DFT results

atomic Cl on the Al-terminated θ-CuAl2(001) surface, 1.4 Cl atoms/nm², most stable site by RPBE on rescaled rev-vdW-DF2 geometries (remark: the same calculation in rev-vdW-DF2 missed its lab check on pure metals) => adsorption energy (Cl taken from gaseous HCl minus ½ H2, negative if exothermic) -1.29 eV
one CH4 molecule on free-standing pristine graphene by rev-vdW-DF2 on r2SCAN+rVV10 geometries (remark: r2SCAN+rVV10 missed its lab check on the few such cases measured) => energy of physisorption (negative if energetically favourable) -0.136 eV